Computed values

We ran HSE06 on r2SCAN+rVV10 geometries on perovskite BaTiO3 with 7 Ba replaced by Ca in a supercell of 8 formula units (a single unstressed quasi-random cell) (remark: not checked against measurements) and found that its E_form from 0.125 perovskite-type BaTiO3 and 0.875 perovskite-type CaTiO3 is 71 meV per formula unit.